Calculated properties

O/Cu(111) at a coverage of 13.7 atoms/nm², recoil ejection of Cu from the surface, one trajectory following a 7.974 eV push of Cu directly away from the surface along its normal, 4 Cu-Cu and 2 Cu-O bonds holding it, 0.93 Å beneath the uppermost atom, 0.66 nm² cell at 0 K by r²SCAN molecular dynamics => height of the Cu atom above its initial position at 97.8 fs 3.53 Å, height of the Cu atom above its initial position at 121.79 fs 4.04 Å, height of the Cu atom above its initial position at 148.79 fs 4.55 Å, height of the Cu atom above its initial position at 175.79 fs 5.00 Å